DFT results

formula; symmetry; theory; result
BaSb2F12; P-1, #2; r2SCAN+rVV10; "electron mass (at 34° from the normal to the ab plane) 0.78 m_e; electron mass (at 34° from a) 0.81 m_e; electron mass (at 45° from c) 0.84 m_e"
Na3Mg2NpSe6; C2/m, #12; r2SCAN; "electron mass (along a) 1.9 m_e; electron mass (along b) 3.8 m_e; electron mass (normal to the ab plane) 38 m_e"
C15H12Br2N2; P-1, #2; r2SCAN+rVV10; "electron mass (at 11° from [11−1]) 1.9 m_e; electron mass (at 17° from [011]) 2.9 m_e; electron mass (at 20° from the normal to the bc plane) 6.2 m_e"
C8H8FNO2; P2_1/c, #14; r2SCAN+rVV10; electron mass (along b) 1.3 m_e
Se2Br2; Aea2, #41; r2SCAN+rVV10; "electron mass (along c) 1.0 m_e; electron mass (along b) 1.7 m_e; electron mass (along a) 4.2 m_e"
BaCrTeO6; C2, #5; r2SCAN; electron mass (at 7° from [101]) 8.6 m_e
Rb2Sn(PO4)2; P-3, #147; r2SCAN; "electron mass (in the ab plane) 0.60 m_e; electron mass (along c) 0.64 m_e"
La3BO3N2; Pnma, #62; r2SCAN; "electron mass (along b) 0.50 m_e; electron mass (along a) 0.70 m_e; electron mass (along c) 0.90 m_e"